1. Sn3GeO8 (space group P21/c), (101) surface: r2SCAN surface energy σ 1.35 J/m²
2. W3Rh2SiC (space group Fd-3m), (311) surface: r2SCAN surface energy σ 2.61 J/m²
3. LiWO2 (space group P-1), (20-1) surface: r2SCAN surface energy σ 1.53 J/m²
4. Ti-Ni-Al compound TiNiAl (space group Imma, no. 74), (110) slab: r2SCAN surface energy σ 2.18 J/m²
5. ZrVZn4 (space group P63mc), (11-22) surface: r2SCAN surface energy σ 1.72 J/m²
6. scandium thorium oxide ScThO3 (space group Pnma, no. 62), (100) slab: r²SCAN+rVV10 surface energy σ 0.57 J/m²
7. OsIrSiP7 (space group Pc), (110) surface: r2SCAN (remark: may be polar) surface energy σ 1.54 J/m²
8. Pb26RbSe26F (space group Fm-3m, no. 225), (210) slab: r2SCAN surface energy σ 0.29 J/m²